First-principles data

FePd2Pt5 (space group I4/mmm)
functional: r2SCAN
shear modulus: 77 GPa
Young's modulus: 208 GPa

hexagonal Hf3Pd2PtGa3 (space group #174)
functional: r2SCAN
shear modulus: 76 GPa
Young's modulus: 198 GPa

monoclinic lithium nickel borate (LiNiBO3) (space group #15)
functional: r2SCAN+U
shear modulus: 41 GPa
Young's modulus: 111 GPa

monoclinic SrMg9In3 (space group #12)
functional: r2SCAN
shear modulus: 25 GPa
Young's modulus: 61 GPa

tetragonal Hf4FeBi2 (space group #140)
functional: r2SCAN
shear modulus: 51 GPa
Young's modulus: 128 GPa

Ba2Lu2O5 (space group Ima2)
functional: r2SCAN
shear modulus: 47 GPa
Young's modulus: 122 GPa

hexagonal Y2Co3Ru3B4 (space group #191)
functional: r2SCAN
shear modulus: 123 GPa
Young's modulus: 312 GPa

orthorhombic Er4SiTe3 (space group #65)
functional: r2SCAN
shear modulus: 41 GPa
Young's modulus: 102 GPa

Ag3Sn2 (space group Pnma)
functional: r2SCAN+rVV10
shear modulus: 21 GPa
Young's modulus: 58 GPa

SrNiAl4 (space group Pmma)
functional: r2SCAN
shear modulus: 50 GPa
Young's modulus: 116 GPa

cubic YbNi2 (space group #227)
functional: r2SCAN
shear modulus: 54 GPa
Young's modulus: 140 GPa

NiSeO3 (space group Pnma)
functional: r2SCAN+U
shear modulus: 65 GPa
Young's modulus: 165 GPa

tetragonal Ba2Mg3In5 (space group #115)
functional: r2SCAN
shear modulus: 26 GPa
Young's modulus: 63 GPa

triclinic Mg15PtHf8O32 (space group #1)
functional: r2SCAN
shear modulus: 63 GPa
Young's modulus: 165 GPa

cubic Co3In7 (space group #229)
functional: r2SCAN
shear modulus: 43 GPa
Young's modulus: 109 GPa

tetragonal V2Sb (space group #139)
functional: r2SCAN
shear modulus: 55 GPa
Young's modulus: 136 GPa

Ti8ON3 (space group C2/m)
functional: r2SCAN
shear modulus: 83 GPa
Young's modulus: 218 GPa

trigonal TlNb6Se8 (space group #147)
functional: r2SCAN+rVV10
shear modulus: 56 GPa
Young's modulus: 139 GPa

monoclinic Sc3SiTe2 (space group #12)
functional: r2SCAN
shear modulus: 45 GPa
Young's modulus: 110 GPa

monoclinic magnesium niobate (MgNb2O6) (space group #14)
functional: r2SCAN
shear modulus: 75 GPa
Young's modulus: 193 GPa

cubic NiGaAl (space group #216)
functional: PBEsol
shear modulus: 48 GPa
Young's modulus: 128 GPa

monoclinic LiSbO2 (space group #15)
functional: r2SCAN+D4
shear modulus: 22 GPa
Young's modulus: 54 GPa

orthorhombic RbHf2Se6 (space group #71)
functional: r2SCAN
shear modulus: 27 GPa
Young's modulus: 69 GPa

LaFe2Ge2 (space group I4/mmm)
functional: PBEsol
shear modulus: 64 GPa
Young's modulus: 164 GPa